Calculated properties

Task: estimate the r²SCAN ΔSCF on r²SCAN+rVV10 geometries result for a surface Al atom (bonded to 3 N; 1.9 Å below the adsorbate-free surface's top heavy atom) beside intact adsorbed InMe3 on AlN(0001) with 3/4 ML of F (1 ML = one per top-layer Al atom) (adsorbed at a surface density of 1.00 × 10¹⁴ per cm²) (remark: its lab check passed, but had no case like this; the slab has an unscreened polarization field; partly dissociated, with a bond stretched by over 18%; the slab's own field lowers the top's lines by roughly 0.55 eV against the substrate's; at best metastable, as a reacted form is lower; a bond of the surface opens).
Answer: Al 2p3/2 relative binding energy (substrate line set to zero) 0.59 eV and initial-state contribution to the substrate-referenced aluminum 2p3/2 binding-energy shift 0.56 eV

Q: What does r²SCAN+rVV10//rev-vdW-DF2 give for SiH2I on Si-terminated NbSi2(10-12) with 7.8 preadsorbed CH3O per nm² (A = 1.53 nm²) (remark: the same calculation in rev-vdW-DF2 missed its lab check on clean surfaces; the surface itself rearranges; the layer rearranges into a higher form than its reference, and a lower one may exist; an adsorbed state may be short-lived; a bond is so stretched that an adsorbate may be little more than its pieces; the clean surface was searched harder than the layer)?
A: The change in E_ads with respect to the pristine surface (positive = less strongly bound) is 1.82 eV.

Task: estimate the G0W0@ωB97X-D3(BJ)//ωB97X-D3(BJ) result for gaseous SbEt2 (name: diethylantimony) (remark: not checked against measurements).
Answer: IE of occupied level 1, numbered from the top with degenerate levels merged 7.6 eV, IE of occupied level 2, numbered from the top with degenerate levels merged 8.8 eV, IE of occupied level 3, numbered from the top with degenerate levels merged 9.1 eV, IE of occupied level 4, numbered from the top with degenerate levels merged 10.1 eV, IE of occupied level 5, numbered from the top with degenerate levels merged 12.7 eV and IE of occupied level 6, numbered from the top with degenerate levels merged 13.1 eV

Task: estimate the B3LYP-D4/C-PCM result for the first transition state in the aqueous cleavage of the Si-Ge bond of Si(OH)-Ge at a corner of a ten-atom cage cut from silicon and capped with H, as on a (111) face, with Si elsewhere (a cluster model of SiGe) by F⁻ (3 further explicit waters, etchant at 1 mol/L, associative path; at this point: Si-F forms).
Answer: Si(central)–Ge(leaving) bond length 2.462 angstrom, modulus of the imaginary frequency ω_i 124 cm^-1, internuclear distance of the nascent Si–F bond 2.218 angstrom and ∠(forming bond, bond to LG) 174 °

Q: What does LAK on r²SCAN geometries give for a Ga atom (neighbours O at 1.90, 1.91, 1.97, 2.00 and 2.03 Å; H at 2.02 Å; nearest metal Ga at 2.81 Å; 1.86 Å from the defect) at an O vacancy holding one H (charge 0; as H on metal; the missing O was bonded to 3 Ga; nearest metals Ga at 1.9 Å, Ga at 1.9 Å, Ga at 2.5 Å, Ga at 3.3 Å and Ga at 3.5 Å) in amorphous In-Ga mixed oxide with a molar In-to-Ga ratio of 1:5 (remark: not checked against measurements; a learned potential made the glass; the isotropic part lacks core polarization; this form is never the stable one in HSE06)?
A: The ⁶⁹Ga Fermi-contact hyperfine constant is 80.2 MHz, the smallest-magnitude principal component of the ⁶⁹Ga HFC tensor is 76.0 MHz, the intermediate-magnitude principal value of the ⁶⁹Ga hyperfine tensor is 76.2 MHz and the largest-magnitude principal value of the ⁶⁹Ga hyperfine tensor is 88.4 MHz.

Task: estimate the r2SCAN meta-GGA result for a substrate-free layer, 1.9 nm thick, parallel to the (10-10) plane of Pt2Al3 (space group #164) (thickness 16 atomic layers, two Al-terminated surfaces, T = 300 K, I ∥ [0001]) (remark: not checked against measurements).
Answer: ballistic electrical conductance per unit transverse length 6.17 G₀/nm, ballistic conductance per unit area 0.252 ×10¹⁵ S/m², per-area ballistic conductance ratio (G/A)/(G/A)_bulk 0.787 and CRTA conductivity divided by the bulk value at identical τ 0.644

Task: estimate the transition-state theory on r²SCAN+rVV10 result for a single Co adatom at a square-microfacet (A-type) step on the Au(111) surface (remark: this method missed its lab check on barriers; the prefactor is assumed, and may be tenfold off; only a scale, as the barrier is under 3 kT).
Answer: exchange rate per path for step descent at 100 °C 1.4e+11 s⁻¹, exchange rate per path for step descent at 250 °C 2.9e+11 s⁻¹ and exchange rate per path for step descent at 400 °C 4.2e+11 s⁻¹

Task: estimate the optB86b-vdW on r²SCAN geometries result for vacancy-mediated migration of aluminum in RuSi (space group #221) (occupying the Si lattice site, associated with a missing Si atom) (remark: not checked against measurements).
Answer: solute–vacancy binding energy (positive = attractive) -0.05 eV

Q: What does DD-PBE0 give for V_O in amorphous Ga-Sn-O (Ga:Sn = 1:1 at. ratio) (remark: a learned potential made the glass; leaves out levels buried in the valence band; some of its traps are shallow in r2SCAN, and may ionise in a larger cell)?
A: The standard deviation over sites of the occupied Kohn-Sham defect level, charge 0 is 0.53 eV.

Q: What does G0W0@ωB97X-D3(BJ)//ωB97X-D3(BJ) give for gaseous InCl2(OPh) (name: dichloro(phenoxo)indium)?
A: The IE of occupied level 1, numbered from the top with degenerate levels merged is 8.6 eV.

Q: What does RPBE on r²SCAN geometries give for ruthenium incorporated on the silicon sublattice in TiSi2 (space group #63) (lowest-energy inequivalent site, rich limits bounded by the elemental phases or spontaneous vacancy formation, competing compounds not considered) (remark: not checked against measurements)?
A: The defect formation energy of dissolved Ru, Ti-rich chemical potentials, bulk Ru reference is -0.76 eV and the defect formation energy of dissolved Ru, Si-rich chemical potentials, bulk Ru reference is -0.07 eV.

Task: estimate the HSE06 hybrid DFT result for Bi on Ge's site next to S on Ge's site in diamond-cubic Ge (space group Fd-3m) (at the measured lattice, charge 0, spin 1/2, about Cs symmetry, nucleus: Ge with 4 Ge at 2.45 Å, 6.22 Å from the atom with the most spin) (remark: this charge is never the stable one; sensitive to the k-mesh).
Answer: ∫(ρ↑ − ρ↓) dV over the atom's Voronoi cell 0.007 electrons, s-orbital spin population in the atom's PAW sphere 0.002 electrons and PAW-sphere p spin population of the atom 0.003 electrons

Task: estimate the LAK on r²SCAN geometries result for an O atom (bonded to 2 In, 1 Ga and 1 Zn; 2.66 Å from the defect) at interstitial H (charge +1; as a hydroxyl; nearest metals Zn at 2.4 Å, Zn at 2.5 Å, In at 2.6 Å, Ga at 2.6 Å and Ga at 2.8 Å) in amorphous mixed oxide of indium, gallium and zinc in the atomic proportions 4:1:1 (remark: such values missed their lab check; a learned potential made the glass).
Answer: ¹⁷O quadrupolar coupling constant C_Q 2.34 MHz

Q: What does r2SCAN meta-GGA give for TiAl (space group P4/mmm) (L10 structure, in biaxial tension in (001), equal strains in the plane, free along its normal) (remark: run without spin, though a magnetic state lies lower at the highest stress; past the first instability in r2SCAN)?
A: The lowest Christoffel eigenvalue ρv² over all propagation directions (8% biaxial strain) is 10.3 GPa.

Q: What does ωB97X-D3(BJ) give for the reactant complex of the gas-phase abstraction Ir(MeCp)(chd) + F → Ir(cyclo[CH2CHCHCHCHCH])(MeCp) + HF (doublet; chd: 1,3-cyclohexadiene)?
A: The entropy minus the summed entropies of the isolated reactants, all at 1 bar and 298 K is -107.8 J/(mol K), the length of the extra iridium-fluorine bond connecting the two reaction partners is 1.97 angstrom, the Mayer bond order of the additional Ir–F bond between the two reactants is 0.63, the Hirshfeld group charge Q of the atoms originating from the first reactant is 0.31 e and the summed atomic spin populations Σρ_spin of the reactant 1 fragment is 0.93.

Q: What does transition-state theory on RPBE-D3(0) on r²SCAN+rVV10 geometries give for one Se atom on free-standing monolayer h-BN with a four-atom hole (one N and its three neighbours) whose 6 rim atoms are replaced by O (remark: not checked against measurements; the atom probably desorbs more easily than it passes; rough, by a factor of ten or more; no tunnelling)?
A: The base-10 logarithm of the through-sheet barrier-crossing rate in s⁻¹ (from the landing position, 25 °C) is -17.8 and the base-10 logarithm of the through-sheet barrier-crossing rate in s⁻¹ (from the landing position, 400 °C) is -1.6.

Task: estimate the r2SCAN meta-GGA result for substitutional Nb solute on the Re site at the (0001) deformation fault (I2) in Re (space group #194) (remark: this method missed its lab check).
Answer: change in fault energy per 1% of sites, estimated for a dilute random solid solution -33.3 mJ/m²

Q: What does PBEsol at r²SCAN's lattice give for Mg on Zr's site next to N on O's site in monoclinic ZrO2 (space group P21/c) (charge +3, at a 3-fold site of O, C1 symmetry, local vibrational mode: the 3rd highest of 3) (remark: its lab check passed, but had no case like this)?
A: The vibrational frequency in the harmonic approximation is 837 cm^-1.

Task: estimate the LC-ωPBE result for an As_2O≡Ga• centre near the interface of Al2O3 on cation-terminated In0.5Ga0.5As(001) (0.5 Å into the In0.5Ga0.5As from interface 1, the upper cation-terminated (001) face of In0.5Ga0.5As against Al2O3, total charge 0, reaction: Ga• + HF → Ga-F + H) (remark: one path at one site in one model; the released atom ends up bonded, not free; an end point may not be fully relaxed; more than one step, with one saddle converged; not checked against measurements).
Answer: apparent reaction barrier measured from the isolated neutral dangling bond and gaseous HF 0.27 eV

Q: What does r2SCAN meta-GGA give for Ru (space group #225) (constant hydrostatic P = 8 GPa, tension ∥ [111], other σ_ij relaxed, σ and ε referenced to the state under P alone) (remark: past the first instability in r2SCAN)?
A: The true stress at 20% elongation is 58.8 GPa, the true stress at 22.5% elongation is 58.1 GPa and the true stress at 25% elongation is 56.6 GPa.

Q: What does r²SCAN+rVV10 give for ferroelectric orthorhombic HfO2 (space group Pca21) with 3.12% of the anion sites occupied by N and 3.12% by F (Hf32O60N2F2 cell at zero stress, coherent polarization reversal in which polar layers become spacers and vice versa) (remark: not checked against measurements)?
A: The energy difference between the reversed and initial states at fixed dopant positions is 52.6 meV per formula unit and the spontaneous polarisation along c, taken as half the switched charge is 50.7 μC cm⁻².

Task: estimate the RPBE result for B diffusion along the Σ9 (114)[1-10] symmetric tilt grain boundary in bcc Mo (remark: the same calculation in r2SCAN missed its lab check).
Answer: diffusion activation energy along [1-10], including any defect formation 1.82 eV, diffusion activation energy along [22-1], including any defect formation 3.30 eV, activation energy in the easiest direction minus the bulk value 0.62 eV and minimum Q_gb plus segregation energy, relative to lattice diffusion -2.57 eV

Q: What does TASK on r²SCAN geometries give for boron-doped Si3Ge (P-4m2) containing 1.9×10²⁰ cm⁻³ of substitutional B_Si (0.521% of that sublattice) (ordered alloy, periodic array of neutral dopants, site next to 4 Si, undoped r2SCAN lattice, site symmetry -42m, no SOC) (remark: not checked against measurements; another form is close in energy, and other methods may prefer it)?
A: The doped-to-undoped band velocity ratio at the Fermi surface, corrected for supercell band folding is 1, the unfolded spectral weight at the Fermi wave vector k_F is 96 %, the B contribution to the band at the Fermi level is 0.8 % and the contribution of the replaced host atom to the band at the Fermi surface before doping is 0.3 %.

Task: estimate the r2SCAN meta-GGA result for N on As's site next to S on As's site in zinc-blende GaAs (space group F-43m) (charge +1) (remark: such values missed their lab check, which had only other elements; one k-point can split like atoms by about 0.3 eV).
Answer: Ga 2p binding energy shift relative to defect-free bulk in the initial-state approximation (single atom 1.3 Å from the defect centre) 1.13 eV, average change in gallium 2p binding energy from its perfect-crystal value for 2 atoms 2.9 Å from the defect center (initial-state approximation) 0.66 eV, average change in gallium 2p binding energy from its perfect-crystal value for 2 atoms 3.2 Å from the defect center (initial-state approximation) 0.61 eV, Ga 2p binding energy shift relative to defect-free bulk in the initial-state approximation (single atom 3.9 Å from the defect centre) 0.67 eV and Ga 2p binding energy shift relative to defect-free bulk in the initial-state approximation (single atom 4.3 Å from the defect centre) 0.74 eV